DFT results

- P_1 on monolayer WS2: GGA-PBEsol (remark: not checked against measurements) adsorption energy from the free atom (negative if bound) -0.834 eV
- a single Os adatom on Al(111): RPBE (remark: the same calculation in r2SCAN+rVV10 missed its lab check on metal adatoms; it's partly embedded in the top layer) adsorption energy from the free atom (negative if bound) -5.733 eV
- one Al adatom on strained Au(111) (εxx = εyy = +3%): RPBE (remark: the same calculation in r2SCAN+rVV10 missed its lab check on metal adatoms; the adatom is metastable, as it's lower once it enters or rearranges the surface) adsorption energy from the free atom (negative if bound) -3.316 eV
- atomic Cr on a single SnS2 sheet (1T polytype, isolated adatom): HSE06+D3(BJ)//r2SCAN+rVV10 (remark: the same calculation in r2SCAN+rVV10 missed its lab check on metal adatoms) adsorption energy from the free atom (negative if bound) -3.040 eV
- Rh/Ag(111) (single adatom): GGA-PBEsol (remark: the same calculation in r2SCAN+rVV10 missed its lab check on metal adatoms) adsorption energy from the free atom (negative if bound) -3.402 eV
- H/Os(0001) (single adatom): GGA-PBEsol (remark: not checked against measurements) adsorption energy from the free atom (negative if bound) -3.050 eV
- Ga/Mo(110) (single adatom): GGA-PBEsol (remark: the same calculation in r2SCAN+rVV10 missed its lab check on metal adatoms) adsorption energy from the free atom (negative if bound) -3.815 eV
- single osmium adatom on the chlorine-terminated (111) surface of silicon (one chlorine atom per top-layer atom): r2SCAN+rVV10 (remark: this method missed its lab check on metal adatoms; the adatom is metastable, as it's lower once it enters or rearranges the surface; it lies within the top layers, so is no ordinary adatom) adsorption energy from the free atom (negative if bound) -5.097 eV
- Ge/W(110) (single adatom): r2SCAN+rVV10 (remark: not checked against measurements) adsorption energy from the free atom (negative if bound) -5.462 eV
- one Ni adatom on strained Cu(110) (εxx = εyy = +1.5%): r2SCAN+rVV10 (remark: this method missed its lab check on metal adatoms; the adatom is metastable, as it's lower once it enters or rearranges the surface) adsorption energy from the free atom (negative if bound) -3.817 eV
- Bi/Rh(110) (single adatom): r2SCAN+rVV10 (remark: this method missed its lab check on metal adatoms; the slab's magnetism may be an artefact) adsorption energy from the free atom (negative if bound) -4.879 eV
- Ge/Mg(0001) (single adatom): r2SCAN+rVV10 (remark: not checked against measurements) adsorption energy from the free atom (negative if bound) -3.178 eV
- single W atom adsorbed on a pseudomorphic Ag bilayer on Pt(111): GGA-PBEsol (remark: the same calculation in r2SCAN+rVV10 missed its lab check on metal adatoms; the added element's arrangement is assumed) adsorption energy from the free atom (negative if bound) -2.807 eV
- a single W adatom on monolayer 1T-PtS2: r2SCAN+rVV10 (remark: this method missed its lab check on metal adatoms; the adatom is metastable, as it's lower once it enters or rearranges the surface; the program warned about an electronic state) adsorption energy from the free atom (negative if bound) -3.835 eV
- atomic N on a single ZrS2 sheet (1T polytype, isolated adatom): GGA-PBEsol (remark: not checked against measurements; the adatom is metastable, as it's lower once it enters or rearranges the surface) adsorption energy from the free atom (negative if bound) -2.663 eV
- single-atom Ta on H-saturated diamond(111) (one H per top-layer C): rev-vdW-DF2 (remark: the same calculation in r2SCAN+rVV10 missed its lab check on metal adatoms) adsorption energy from the free atom (negative if bound) -0.269 eV
- a single In adatom on bare cubic TaN(100), distorted: r2SCAN+rVV10 (remark: this method missed its lab check on metal adatoms; the slab's magnetism may be an artefact; a soft, vacancy-free slab, unlike the real crystal) adsorption energy from the free atom (negative if bound) -2.467 eV
- a single Ru adatom on Ta(110) with Co in a quarter of its top layer: r2SCAN+rVV10 (remark: this method missed its lab check on metal adatoms; the adatom is metastable, as it's lower once it enters or rearranges the surface; it's partly embedded in the top layer; the slab's magnetism may be an artefact; the added element's arrangement is assumed) adsorption energy from the free atom (negative if bound) -6.649 eV
- a single Sn adatom on monolayer MoTe2: HSE06+D3(BJ)//r2SCAN+rVV10 (remark: the same calculation in r2SCAN+rVV10 missed its lab check on metal adatoms; functionals disagree on its spin) adsorption energy from the free atom (negative if bound) -1.438 eV
- individual Os atom on an uncovered GaN(10-10) substrate: rev-vdW-DF2 (remark: the same calculation in r2SCAN+rVV10 missed its lab check on metal adatoms; the adatom is metastable, as it's lower once it enters or rearranges the surface; functionals disagree on its spin) adsorption energy from the free atom (negative if bound) -4.003 eV
- Ir₁/h-BN monolayer (single adatom): r2SCAN+rVV10 (remark: this method missed its lab check on metal adatoms; functionals disagree on its spin) adsorption energy from the free atom (negative if bound) -1.061 eV
- a single Co adatom on Ru(0001) with Pt in a quarter of its top layer: RPBE (remark: the same calculation in r2SCAN+rVV10 missed its lab check on metal adatoms; the added element's arrangement is assumed) adsorption energy from the free atom (negative if bound) -3.462 eV
- individual S atom on an uncovered InAs(110) substrate: r2SCAN+rVV10 (remark: not checked against measurements) adsorption energy from the free atom (negative if bound) -3.122 eV
- Re/Ir(111) (single adatom): r2SCAN+rVV10 (remark: this method missed its lab check on metal adatoms) adsorption energy from the free atom (negative if bound) -5.549 eV
- Fe/Hf(0001) (single adatom): RPBE (remark: the same calculation in r2SCAN+rVV10 missed its lab check on metal adatoms; the adatom is metastable, as it's lower once it enters or rearranges the surface; functionals disagree on its spin; the slab's magnetism may be an artefact) adsorption energy from the free atom (negative if bound) -3.616 eV
- Au adatom on monolayer WSe2, biaxial tensile strain ε = 3%, single-adatom limit: rev-vdW-DF2 (remark: the same calculation in r2SCAN+rVV10 missed its lab check on metal adatoms) adsorption energy from the free atom (negative if bound) -0.883 eV